Calculated properties

Pb₅ZnS₆ in P3̄m1 was studied in HSE, where its computed band gap equals 0.7 eV.